First-principles data

hexagonal tungsten carbide in P-6m2 by the Boltzmann equation for a metal (on r²SCAN's electron-phonon coupling, with PBEsol's spin-orbit correction) -> electronic mean free path ℓ at T = 300 K from r²SCAN, with any spin–orbit coupling correction included 23.6 nm, ρph(300 K) from r2SCAN with any SOC correction 15.07 μΩ cm, electrical resistivity of a square nanowire 8 nm wide at 300 K (r2SCAN, with any SOC correction) 44.6 μΩ cm, electron Drude lifetime τD at T = 300 K from r2SCAN, with spin–orbit correction if any 39.5 fs, ratio of worst-direction to best-direction resistivity in r2SCAN, after any SOC correction 1.07, ρph(300 K) along the best-conducting direction (r2SCAN, SOC-corrected where applicable) 14.41 μΩ cm
Cr3GaC2 in P6_3/mmc by r²SCAN, from the Fermi surface -> average Drude plasma frequency 3.30 eV
NdAgHg in P-6m2 by r²SCAN+rVV10, with independent particles -> film k at 365 nm 2.32, n (film, λ = 365 nm) 1.64
rhombohedral antimony telluride by Meep, on r²SCAN+D4 with the gap of HSE06 -> 248 nm extinction ratio as a wire-grid polarizer 11.6 dB, pass-axis transmittance of the wire grid at 248 nm 40 %
beta-LaNi5H7 by r²SCAN -> formation energy from the elements -0.24 eV per atom
GaAlN2 in P3m1 by strained cells' levels (r²SCAN, without spin-orbit coupling) -> hole deformation potential Ξh 3.4 eV
LiBa2CuN2 in P4_2/mnm by r²SCAN+rVV10 -> shear modulus μ 24 GPa, E 64 GPa
Sc3SeS2 in Immm by r²SCAN -> net spin moment 0.00 Bohr magnetons per atom
cubic sodium chlorate by r²SCAN -> formation energy from the elements -0.73 eV per atom [lab value: formation enthalpy = -365.8 kJ/mol (cubic)]
Ba3WO6 (tribarium tungstate) in Fm-3m by r²SCANh -> average volume per atom 17.2 A^3/atom
tetragonal thallium monoselenide by self-consistent phonons (a learned potential corrected by r²SCAN+rVV10, on DFT's structure as the potential relaxed it when warm) -> minimum T with no imaginary phonon modes (SCPH + r²SCAN-corrected MLIP) 0.0 K, anharmonicity measure σ^A at 600 K without zero-point motion (SCPH, r2SCAN-corrected potential) 0.41, static-limit frequency of the lowest-lying mode that doubles the unit cell, from SCPH at 600 K with a machine-learned potential corrected to the r2SCAN level 16 1/cm, static-limit frequency of the softest q = 0 optical phonon at 600 K from SCPH with a machine-learned force field corrected to r²SCAN 22 1/cm, lowest optical phonon frequency at q = 0 in the static limit, if the mode is polar, at 600 K from SCPH with a machine-learned potential corrected to r2SCAN 22 1/cm, lowest static phonon frequency in the supercell at 600 K (SCPH, r2SCAN-corrected potential) 15 1/cm
ScGaO3 in C2/m by HSE -> theoretical band gap 5.33 eV
LiTlCdSe3 in Cm by r²SCAN -> r2SCAN electronic dielectric constant 7.09
Cu3SbS3 in P212121 by r²SCAN+rVV10 -> density 5.20 g/cm³, decomposition energy ΔEd (compound minus competing phases) 43 meV per atom, energy of cohesion 3.76 eV per atom [lab value: Cu3SbS3 (skinnerite, monoclinic, P21/c): density = 5.07 g/cm³ (single crystal)]
Y2Zn15Ga2 in R-3m by r²SCAN, harmonic -> frequency of the lowest-lying optic mode at the Brillouin-zone centre (r²SCAN, imaginary taken as negative) 69 1/cm, highest optical phonon frequency at the Gamma point calculated with r2SCAN without LO/TO splitting 253 1/cm, minimum r2SCAN phonon frequency at cell-doubling zone-boundary points (negative if imaginary) 53 1/cm, most negative vibrational frequency with the r2SCAN meta-GGA (0 if all frequencies are real) 0 1/cm, maximum phonon wavenumber at the r2SCAN level 268 1/cm, avg. phonon freq. (DFT, r2SCAN) 139 1/cm
Al6C3N2 in R-3m by HSE -> theoretical band gap 2.45 eV
TiSe3 (titanium triselenide) in P2_1/m by r²SCAN+rVV10 -> density 5.42 g/cm³, decomposition energy ΔEd (compound minus competing phases) 13 meV per atom, energy of cohesion 4.21 eV per atom
FeB-type zirconium monogermanide by anisotropic Eliashberg theory in r²SCAN -> r2SCAN superconducting critical temperature from the anisotropic Eliashberg equations with any spin–orbit coupling (SOC) correction applied 0.0 K
L11 PdAg in R-3m by r²SCAN -> density 11.14 g/cm³, decomposition energy ΔEd (compound minus competing phases) -10 meV per atom, energy of cohesion 3.55 eV per atom, electronic density of states at the Fermi level N(EF) 0.48 per eV per atom
Ruddlesden-Popper Ba2SnO4 in I4/mmm by HSE -> theoretical band gap 4.36 eV
Ga2GeSe in I-42d by r²SCAN+rVV10 -> m*e along the lightest axis 0.06 m_e, heaviest principal electron mass 0.07 m_e, splitting between the lowest and next conduction bands at the conduction band minimum 0.86 eV, minimum energy separation to the next conduction band for states near the CBM 0.77 eV, energy separation between the CBM and the opposite-spin conduction band edge 0.00 eV, mh* along the lightest direction 0.47 m_e
Be2Si2As3P in C2 by an optimally tuned hybrid (PBE-based) -> tuned fraction of short-range exact exchange 26.9 %, Wannier function spread (tuning orbital) 2.96 Å²
HgZrS2 in P-3m1 by HSE -> theoretical band gap 0.05 eV
Li2Pt2Sn in P-1 by r²SCAN+rVV10 -> transport spin polarisation Pt (negative for minority spin) 0.00 %, root-mean-square band velocity at EF 6.33 10⁵ m/s, lowest intraband plasma frequency over all polarization directions 2.83 eV, electron mean free path–resistivity product λρ_0 20.5 10⁻¹⁶ Ω m², minimum ρλ over the transport axes 15.7 10⁻¹⁶ Ω m², resistivity–mean free path product along the least favorable axis 35.9 10⁻¹⁶ Ω m²